formula	case	theory	remark	result
tetragonal (P42/nmc) Hf0.5Zr0.5O2 with La on 6.25% of the cation sites, Ce on 3.12% of the cation sites and compensating vacancies on 1.56% of the O sites	stress-free, one quasi-random Zr15Hf14La2CeO63 cell	r2SCAN+rVV10	-	mean Born dynamical charge of La 4.24 e; mean Born dynamical charge of Hf 5.28 e; mean Born dynamical charge of Zr 5.41 e; mean Born dynamical charge of Ce 5.28 e; mean Born dynamical charge of O -2.68 e
SiOCH, modeled as methylated amorphous SiO₂ with 2.8 Si-CH₃ and 1.4 OH per nm²	reaction Ru(tmm)(CO)3 → Ru(tmm)(CO)2* + CO (Ru(tmm)(CO)3 = tricarbonyl(trimethylenemethane)ruthenium) at a full inhibitor layer of (dimethylamino)trimethylsilane (bound by SiMe3(NMe2) + H* → SiC3H9* + C2H7N; 0.7 per nm²), 1.45 nm² cell, gas at 10 Pa	transition-state theory on HSE06-D3(BJ)//r2SCAN+rVV10	not checked against measurements; one patch of a glass that a learned potential made; the slab may have a lower form; with estimated vibrations	Arrhenius activation energy of the reaction from the adsorbed state at 250 °C 1.90 eV; log10 k_fwd (k_fwd in s⁻¹, adsorbed reactant) at 250 °C -5.3; log10 of the back-reaction rate constant in s⁻¹ at 250 °C 10.2; Arrhenius-form activation energy for release of the gaseous product from the surface at 250 °C 0.23 eV; log10 of the desorption rate constant of the gaseous product in s⁻¹ at 250 °C 11.8; log10 of the reactive uptake coefficient at 250 °C -17.9
4H-silicon carbide	Tiᵢ defect, 4H polytype, charge +1, spin 3/2, about C3v symmetry, nucleus: Si with 4 C at 1.86 to 1.97 Å and 1 Ti at 2.47 Å, 2.47 Å from the atom with the most spin, mean of 3 alike	HSE06 hybrid DFT	the isotropic part lacks core polarization	smallest-magnitude principal value of the ²⁹Si hyperfine tensor 8.74 MHz; ²⁹Si principal hyperfine coupling constant (intermediate in magnitude) 9.34 MHz; largest-magnitude principal component of A(²⁹Si) 10.1 MHz
Zn impurity at the Σ7 (21-30)[0001] symmetric tilt grain boundary in hexagonal close-packed Ru	one solute atom per 0.61 nm²	r2SCAN meta-GGA	not checked against measurements; the host has moments that may be an artifact	segregation energy to the free surface, referenced to a substitutional solute in bulk Ru, without solute migration to another surface site after cleavage (negative favours segregation) -1.49 eV